1. [Cu(H2NSO3)(H2O)5]+ (solvent: water), octahedral, doublet, ligand bound by 1 amide N; ligand, in any protonation state: sulfamate: B3LYP-D4/C-PCM with no outer waters maximum harmonic frequency ω_max 3842 cm⁻¹
2. [Co(C2H7NO)2(H2O)2]²⁺(aq), octahedral, quartet, ligand bound by 2 alcohol OH and 2 amine N, protonated at coordinated alcohol O ×2; ligand, in any protonation state: ethanolamine: B3LYP-D4/C-PCM with no outer waters maximum harmonic frequency ω_max 3829 cm⁻¹
3. [Co(C2H8N2)2(H2O)2]²⁺(aq), octahedral, quartet, ligand bound by 4 amine N; ligand, in any protonation state: ethylenediamine: B3LYP-D4/C-PCM with no outer waters maximum harmonic frequency ω_max 3833 cm⁻¹
4. water-solvated [Co(NO3)(OH)(H2O)4] complex, octahedral, quartet, ligand bound by 1 O; ligand, in any protonation state: nitrate: B3LYP-D4/C-PCM with no outer waters maximum harmonic frequency ω_max 3833 cm⁻¹
5. monoanion [CrCl3(OH)(H2O)2]⁻ in water solution, S = 3/2 state in an octahedral environment: B3LYP-D4/C-PCM with no outer waters maximum harmonic frequency ω_max 3811 cm⁻¹
6. aqueous [Ge(C6H5O7)(OH)2(H2O)]⁻, octahedral, singlet, ligand bound by 1 alcohol O and 2 carboxyl O, protonated at carboxyl O; ligand, in any protonation state: citrate: B3LYP-D4/C-PCM with no outer waters maximum harmonic frequency ω_max 3799 cm⁻¹
7. monoanion [Co(C4H3O6)(H2O)3]⁻ in water solution, octahedral, quartet, ligand bound by 1 alcohol O, 1 alcohol OH and 1 carboxyl O, protonated at coordinated alcohol O; ligand, in any protonation state: L-tartrate: B3LYP-D4/C-PCM with no outer waters maximum harmonic frequency ω_max 3829 cm⁻¹
8. [TiOCl3(OH)]2− in water, spin singlet, distorted square-pyramidal coordination: B3LYP-D4/C-PCM with no outer waters maximum harmonic frequency ω_max 3797 cm⁻¹